DFT results

[HSE06] tetragonal MgNbPt2 (P4/mmm, No. 123), (110) surface, 6.1 Å thick: calculated band gap Eg = 0.00 eV
[PBEsol] monoclinic BeCdHgTe3 (Cm, No. 8), (010) surface, 4.3 Å thick: surface energy σ = 0.22 J m⁻²
[PBEsol] tetragonal Ir2V (I41/amd, No. 141), (001) surface, 11.5 Å thick: surface energy σ = 3.62 J m⁻²
[PBEsol] ScMo2Al4 (I4/mmm): E_f = -0.36 eV/atom
[vdW-DF] TaCo4Al5 (P4/mmm), (101) surface, 11.1 Å film (remark: doubtful: it includes the strain energy of another functional's geometry): surface energy σ = 2.46 J m⁻²
[r2SCAN] Hf4TiC2N3 (Immm), Cl substituting for C, 1 in 6: a = 3.234 Å, unit-cell edge length b = 4.576 Å, lattice constant c = 16.14 Å, ⟨d⟩ from the doped site to its 6 NNs = 2.523 Å, relative change in mean atomic volume = 2.983 %
[HSE06] rhombohedral Nb4Sn2V (R-3m, No. 166), (0001) surface, 13.1 Å thick (remark: doubtful: it includes the strain energy of another functional's geometry): surface energy σ = 2.72 J m⁻²
[OFR2] rhombohedral MgS3Te2Zn4 (R3m, No. 160), (11-20) surface, 8.0 Å thick (remark: doubtful: it includes the strain energy of another functional's geometry): surface energy σ = 0.25 J m⁻²
[PET-MAD-S 1.6 (machine-learned potential)] MoGeO2 (R-3m) (remark: without LO-TO splitting): maximum zone-center phonon frequency (no LO-TO splitting) = 549 1/cm
[r2SCAN+SOC] cubic CuMgPdZr (F-43m, No. 216), (110) surface, 6.8 Å thick: calculated band gap Eg = 0.00 eV
[r2SCAN] MoGa5 (C2/c): near-Fermi-level density of states (DOS, window half-width ≈ 0.4 eV) = 0.249 states/eV per atom
[r2SCAN+SOC] cubic GeHf (Fm-3m, No. 225), (001) surface, 16.1 Å thick: surface energy σ = 1.02 J m⁻²
[PBEsol] trigonal Hg3S3Se5Zn5 (P3m1, No. 156), V_S^× (site 3 of 3), pure-element reservoirs, 48-atom supercell: formation energy E_f = 1.68 eV
[r2SCAN] trigonal ILaNiO6 (P312, No. 149): total magnetic moment per atom = 0.22 μB/atom
[AM05] chalcopyrite As2CdGe, Pb_Cd, 1-in-8 replacement (remark: doubtful: it includes the strain energy of another functional's geometry): substitutional energy = 1.25 eV
[PBEsol] orthorhombic GeRh5Sc6 (Immm, No. 71): near-Fermi-level density of states (DOS, window half-width ≈ 0.4 eV) = 0.493 states/eV per atom
[PET-OMAD-S (machine-learned potential)] trigonal Mo3Se7TaTe (P3m1, No. 156), Se_Mo^× (site 2 of 3), pure-element reservoirs, 36-atom supercell (remark: doubtful: it includes the strain energy of another functional's geometry): formation energy E_f = 4.02 eV
[HSE06] orthorhombic GePtSiTi2 (Pmc21, No. 26): E_f = -0.87 eV/atom
[r2SCAN] monoclinic Pt3SSe3Te2 (Cm, No. 8), Bi_Te (site 2 of 2), 1-in-12 replacement (remark: doubtful: it includes the strain energy of another functional's geometry): substitutional energy = 0.11 eV
[HSE06] orthorhombic Bi2S2Se (Immm, No. 71), (100) surface, 12.2 Å thick (remark: doubtful: the cells may differ in a second way, such as a distortion that only some of them made, so their differences needn't come from the stated change): surface energy σ = 0.18 J m⁻²
[PBEsol] trigonal BeTe2Zn (P3m1, No. 156), (11-20) surface, 10.3 Å thick: calculated band gap Eg = 1.85 eV
[PBEsol] hexagonal Ir3Zr5 (P63/mcm, No. 193), Ni_Ir, 1-in-12 replacement: near-Fermi-level density of states (DOS, window half-width ≈ 0.4 eV) = 0.881 states/eV per atom
[HSE06] cubic RuSbZr (F-43m, No. 216), (110) surface, 19.9 Å thick (remark: doubtful: it includes the strain energy of another functional's geometry): surface energy σ = 1.41 J m⁻²
[PBEsol+DMFT] monoclinic O8SrV3 (C2/m, No. 12): max. long-lived d moment (PM state) = 0.940 μB, largest instantaneous d-shell moment m_inst = 1.530 μB